Simulation summary

Compound  Space group  System  Functional  Remark  Change in relaxed work of separation per P atom (bulk-to-surface segregation energy, negative if embrittling) [eV]  Relative change in relaxed W_sep vs. the pure crystal [%]
cubic molybdenum (Mo)  #229  cleavage fracture on a (100) plane decorated with P_Mo substitutional defects, 2.52 P per nm² or 1 per 4 primitive cells of the plane, neutral cell, cut between atomic planes 1.58 Å apart  PBEsol on rescaled r2SCAN geometries  the same calculation in r2SCAN missed its lab check; may be of another magnetic state  -1.99  -11.5